First-principles data

compound & space group & method & formation energy from the elements [eV/atom] \\
\hline
hexagonal Au5Fe & P-62m, No. 189 & r²SCAN & 0.06 \\